Simulation summary

InGa$_{2}$As$_{3}$ (100) surface (space group Imm2), t$_{film}$ = 6.1 Å / HSEsol / ionization potential (IP): 5.4 eV
antifluorite K$_{2}$Se (111) surface, t$_{film}$ = 12.9 Å / HSE06@PBE / ionization potential (IP): 4.0 eV
CdHgTe$_{2}$ (11$\bar{2}$0) surface (space group P3m1), t$_{film}$ = 9.2 Å / GGA-PBEsol / ionization potential (IP): 5.2 eV
SnSb$_{2}$Te$_{4}$ (space group R$\bar{3}$m), 2D form, layer number N = 1 / rVV10 / ionization potential (IP): 5.1 eV
WMoSe$_{4}$ (space group C2/m), 2D form, 3 monolayers / r²SCAN+rVV10 / ionization potential (IP): 5.1 eV
α-cristobalite SiO$_{2}$ (001) surface (space group P4$_{1}$2$_{1}$2), t$_{film}$ = 8.8 Å / DFT-LDA / ionization potential (IP): 8.4 eV; vs experiment: SiO2 (amorphous): ionisation energy 9.4 eV
ZnGeN$_{2}$ (010) surface (space group P2$_{1}$/c), t$_{film}$ = 12.7 Å / RPBE / ionization potential (IP): 5.6 eV
TiSn$_{4}$S$_{10}$ (space group C2/m), 2D form, 2 monolayers / DFT-LDA / ionization potential (IP): 6.6 eV
cotunnite-type CaH$_{2}$ (010) surface, t$_{film}$ = 3.5 Å / HSE / ionization potential (IP): 5.8 eV
ScAlN$_{2}$ (110) surface (space group P4/mmm), t$_{film}$ = 6.4 Å / r²SCAN / ionization potential (IP): 3.7 eV
Cd4IBr5Cl2, sheet / GGA-PBE (remark: doubtful) / ionization potential (IP): 7.0 eV
CaC2-type BaO$_{2}$ (001) surface, t$_{film}$ = 3.4 Å / r²SCAN / ionization potential (IP): 4.5 eV